Computed values

According to r2SCAN, MgTiPt2(103) (P4/mmm) has a γ_surf of 1.70 J/m2.
At the r2SCAN level, ruthenium tetraboride(110) (Pmmn) shows a γ_surf of 1.90 J/m2.
At the r2SCAN level, the (103) surface of Ir2NbAl (P4/mmm) shows a γ_surf of 2.65 J/m2.
At the r2SCAN level, monoclinic LaPt2Ge2(010) (P2_1/c) (remark: perhaps lowered by a distortion) shows a γ_surf of 1.15 J/m2.
At the r2SCAN level, HfNbGe(001) (I4/mmm) shows a γ_surf of 1.89 J/m2.
At the r2SCAN level, Hf3Nb2B6(131) (Cmmm) shows a γ_surf of 2.96 J/m2.
According to r2SCAN, K3As2Te4(100) (C2/c) has a γ_surf of 0.16 J/m2.
At the r2SCAN level, the (331) surface of Co3Al (Fm-3m) shows a γ_surf of 2.39 J/m2.
At the r2SCAN level, WZn3(100) (Pm-3m) shows a γ_surf of 2.13 J/m2.
According to r²SCAN+rVV10, the (310) surface of Ga2AlN3 (Cmc21) has a γ_surf of 2.26 J/m2.
At the r²SCAN+rVV10 level, the (11-21) surface of SrMg5 (P6/mmm) shows a γ_surf of 0.78 J/m2.
According to r2SCAN, the (001) surface of monoclinic NbTe2 (C2/m) has a γ_surf of 0.08 J/m2.
At the r2SCAN level, Ga2GeSe(101) (I-42d) (remark: may be polar) shows a γ_surf of 0.77 J/m2.
According to r²SCAN+rVV10, β-indium(II) selenide(0001) has a γ_surf of 0.13 J/m2.
According to r2SCAN, Sc17B36Te(01-12) (R-3m) has a γ_surf of 2.12 J/m2.
According to r²SCAN+rVV10, the (111) surface of Ga3V(NO2)4(NO3)16 (C2) (remark: perhaps lowered by a distortion) has a γ_surf of 0.25 J/m2.
At the r2SCAN level, Ti2Be2Ga(100) (P4/mbm) shows a γ_surf of 2.41 J/m2.
According to r²SCAN+rVV10, alpha-aluminium oxide hydroxide(100) has a γ_surf of 0.96 J/m2. When AlO(OH) (boehmite, Cmcm) is measured, the mean surface energy is 0.5 J/m² (surface enthalpy).
According to r2SCAN, Lu2MnS4 thiospinel(310) has a γ_surf of 0.80 J/m2.
According to r2SCAN, Th2Ag2Zn15(01-12) (R-3m) has a γ_surf of 1.31 J/m2.
According to r2SCAN, the (021) surface of Tb2Zn2Ga3 (Cmcm) has a γ_surf of 1.44 J/m2.
At the r2SCAN level, indium orthovanadate(010) (P-1) shows a γ_surf of 0.64 J/m2.
At the r2SCAN level, Zr6Ru7Al16(210) (Fm-3m) shows a γ_surf of 2.08 J/m2.
At the r2SCAN level, SmTh3N4(310) (Pm-3m) shows a γ_surf of 1.51 J/m2.
According to r²SCAN+rVV10, CdSb2(100) (I4_122) has a γ_surf of 0.54 J/m2.
According to r2SCAN, Fe2Ga3(0001) (P-3m1) has a γ_surf of 1.53 J/m2.
At the r²SCAN+rVV10 level, GaAlN2(10-10) (P3m1) shows a γ_surf of 2.33 J/m2.
At the r2SCAN level, Fe8Ga(210) (I4/mmm) shows a γ_surf of 2.32 J/m2.
According to r2SCAN, La3InTe6(221) (Cmc2_1) has a γ_surf of 0.38 J/m2.
According to r²SCAN+rVV10, A7 elemental antimony(0001) has a γ_surf of 0.30 J/m2.
According to r2SCAN, V6CoNi(221) (Pm-3) (no spin) has a γ_surf of 3.21 J/m2.
At the r²SCAN+rVV10 level, Rb2Pb2Te3(210) (Pnma) shows a γ_surf of 0.27 J/m2.